{"compound": "hydroxylated (-111) face of monoclinic-phase HfO2 bearing 2.3 terminal and 2.3 bridging OH groups per square nanometer", "system": "surface Hf atom (bonded to 6 O, and to O of the adsorbate; 1.8 Å below the adsorbate-free surface's top heavy atom; one of 2 alike) beside the adsorbed product of the step O-Hf(OtBu)3* + H2O → O-Hf(OH)(OtBu)2* + tBuOH (earlier: Hf(OtBu)4 binds at O-H and loses OtBu as tBuOH), surface coverage 0.76 nm⁻²", "method": "HSE06 ΔSCF on r2SCAN+rVV10 geometries", "remark": "its lab check passed, but had no case like this; the product may have lower forms; less sure for a transition metal in a compound", "Hf 4f7/2 chemical shift referenced to the substrate's own Hf 4f7/2 line [eV]": 0.19}